BiLi₃BrCl₅ [P1, #1] by r2SCAN, of the electrons alone → refraction index 1.863, birefringence 0.057
ScRbAs₂O₇ [P2₁/c, #14] by r2SCAN, of the electrons alone, at long wavelengths → refraction index 1.688, birefringence 0.035
Dy₂Ti₂O₇ (dysprosium titanate) [Fd3̄m, #227] by r2SCAN, of the electrons alone, at long wavelengths → refraction index 2.329, birefringence 0.000
cesium lanthanum actinium oxide Cs₂LaAcO₄ [P3̄m1, #164] by r2SCAN, of the electrons alone, at long wavelengths → refraction index 1.944, birefringence 0.072